ordered ZnS₀.₅Te₀.₅ in P3m1 by HSE06@PBE => calculated smallest direct gap 1.110 eV